At the r2SCAN+D4 level, Fr<sub>4</sub>Na<sub>4</sub>TeSe<sub>3</sub> (No. 107) (remark: doubtful: it includes the strain energy of another functional's geometry) shows a mixing enthalpy with respect to P4/nmm FrNaTe and P4/nmm FrNaSe of 8.830 meV atom⁻¹.